Simulation summary

cubic ordered Mg0.25Zn0.75Se [P-43m, no. 215] was studied in PET-MAD-S 1.6 (machine-learned potential), where its V/N equals 23.6 Å3/atom.